{"formula": "In5PAs3Sb", "sg": "Imm2, orthorhombic", "xc": "GGA-PBEsol", "K0 [GPa]": 54}
{"formula": "Hf2CAl", "sg": "R3m, rhombohedral", "xc": "GGA-PBEsol", "K0 [GPa]": 142}
{"formula": "SrPtGa2", "sg": "R-3m, rhombohedral", "xc": "PET-OMat-S (machine-learned potential)", "K0 [GPa]": 62}
{"formula": "Ti3Co2Cu", "sg": "P4/mmm, tetragonal", "xc": "PET-OMat-S (machine-learned potential)", "K0 [GPa]": 142}
{"formula": "SrIrSn", "sg": "P4/nmm", "xc": "GGA-PBEsol", "K0 [GPa]": 60}
{"formula": "KNaBa2Br6", "sg": "R3, rhombohedral", "xc": "MACE-MPA-0+D3(BJ) (machine-learned potential)", "K0 [GPa]": 14}
{"formula": "CdSnSeO6", "sg": "P312, trigonal", "xc": "MACE-MPA-0 (machine-learned potential)", "K0 [GPa]": 108}
{"formula": "Cs2SICl3Br2", "sg": "Fmm2, orthorhombic", "xc": "GGA-PBEsol", "K0 [GPa]": 11}
{"formula": "Ga3AlAs2Sb2", "sg": "Pmm2", "xc": "optPBE-vdW", "K0 [GPa]": 50}
{"formula": "Mg2CdZn3Se6", "sg": "P3m1, trigonal", "xc": "GGA-PBEsol", "K0 [GPa]": 55}
{"formula": "Ga5Al3P8", "sg": "P3m1, trigonal", "xc": "PET-OMat-S (machine-learned potential)", "K0 [GPa]": 79}
{"formula": "RbBa2AgBr6", "sg": "R3, rhombohedral", "xc": "GGA-PBEsol", "K0 [GPa]": 20}
{"formula": "Ba3MgC4N8", "sg": "R-3m, rhombohedral", "xc": "GGA-PBEsol", "K0 [GPa]": 59}
{"formula": "LiMgTeI", "sg": "R3m, rhombohedral", "xc": "LDA", "K0 [GPa]": 28}
{"formula": "La2Pd2PSbO2", "sg": "P4mm, tetragonal", "xc": "r²SCAN", "K0 [GPa]": 85}
{"formula": "HfFe4Pd", "sg": "F-43m, cubic", "xc": "MACE-MPA-0 (machine-learned potential)", "K0 [GPa]": 192}
{"formula": "Nb2Pt", "sg": "P4/nmm, tetragonal", "xc": "GGA-PBEsol", "K0 [GPa]": 216}
{"formula": "MgZn2Se3", "sg": "Pmn21", "xc": "GGA-PBEsol", "K0 [GPa]": 58}
{"formula": "CsLiTeO4", "sg": "F-43m", "xc": "GGA-PBEsol", "K0 [GPa]": 32}
{"formula": "SrSc3Zn2", "sg": "P4/mmm, tetragonal", "xc": "PET-OMAD-S (machine-learned potential)", "K0 [GPa]": 45}
{"formula": "Zn2Sn2S3Se", "sg": "Cm, monoclinic", "xc": "SevenNet-l3i5 (machine-learned potential)", "remark": "doubtful: it relaxed to a cell whose proportions differ from the given one's by over 8%", "K0 [GPa]": 15}
{"formula": "K2MgCdAs2", "sg": "P-4m2", "xc": "GGA-PBEsol", "K0 [GPa]": 29}
{"formula": "Mn3Fe", "sg": "Pm-3m, cubic", "xc": "GGA-PBEsol", "K0 [GPa]": 314}
{"formula": "TaVFe4Ga2", "sg": "I4/mmm", "xc": "MACE-MPA-0 (machine-learned potential)", "K0 [GPa]": 196}